Simulation summary

tetragonal Ca₂AgAl₇ (space group P4mm, no. 99), point defect Li(Ag), on 1 of 4 sublattice sites | HSE06 | mean density of states in a window of roughly ±0.4 eV centred on E_F: 0.202 states/eV per atom
HfNbCSn (space group P-3m1) | r2SCAN | lattice constant a: 3.303 Å | c lattice constant: 14.05 Å